formula	symmetry	system	theory	result
NbHfS3Te	P3m1	at 0.5 GPa	r²SCAN+D3(BJ)	DOS near E_F (about ±0.2 eV) 0.543 states/eV per atom
orthorhombic GeInPd₂	C222	-	LDA	DOS near E_F (about ±0.2 eV) 0.493 states/eV per atom; average band velocity magnitude at E_F 5.769 10⁵ m/s
AuIn3	C2/m	-	r²SCAN	DOS near E_F (about ±0.2 eV) 0.382 states/eV per atom
hexagonal MoP	-	-1% biaxial strain in the (0001) plane	WC	DOS near E_F (about ±0.2 eV) 0.368 states/eV per atom; average band velocity magnitude at E_F 6.491 10⁵ m/s; strain energy 3.673 meV per atom; mean in-plane normal stress in the tension-positive convention -4.009 GPa